Computed values

When Cr2SSe (space group C2) is calculated with r2SCAN meta-GGA, the E_f is -0.77 eV/atom.
When GeH6K2Sn (space group Pm) is calculated with G0W0 with spin-orbit coupling, the calculated band gap is 3.78 eV.